DFT results

Calculations on a Mn substitutional on Bi (Mn_Bi) (5-fold site) in Ba₂Ag₄Bi₃Sb (C222) (on 1 of 9 sublattice sites) with PET-OMat-S (machine-learned potential) yield a ΔE_sub of 1.96 eV.
Calculations on a Cs substitutional on Fr (Cs_Fr) in FrScSe₂ (P6₃/mmc) (on 1 of 8 sublattice sites) with r2SCAN meta-GGA yield a ΔE_sub of -0.21 eV.
With r2SCAN+D3(BJ), we obtain for an As substitutional on S (As_S) in InGaSSe (C2/m) (on 1 of 6 sublattice sites) a ΔE_sub of 2.05 eV.
Calculations on a Cu substitutional on Co (Cu_Co) (site 2 of 2) in CaCo₂P₂ (P3₂21) (on 1 of 12 sublattice sites) with HSE06 hybrid DFT (remark: doubtful: it includes the strain energy of another functional's geometry) yield a ΔE_sub of 1.45 eV.
Calculations on a Sn substitutional on Al (Sn_Al) (site 3 of 4) in Al₄NP₃ (Cm) (on 1 of 16 sublattice sites) with HSE06 hybrid DFT yield a ΔE_sub of 2.51 eV.
With r2SCAN meta-GGA, we obtain for a P substitutional on S (P_S) in YPd₃S₄ (Pm3̄n) (on 1 of 16 sublattice sites) a ΔE_sub of 0.79 eV.
With GGA-PBEsol, we obtain for a Sn substitutional on Fe (Sn_Fe) (12-fold site) in epsilon-Fe₅Al₈ (on 1 of 10 sublattice sites) a ΔE_sub of 2.39 eV.
With HSE06 hybrid DFT, we obtain for a Sn substitutional on Ti (Sn_Ti) in Ti₂GaN MAX phase (on 1 of 16 sublattice sites) a ΔE_sub of 4.86 eV.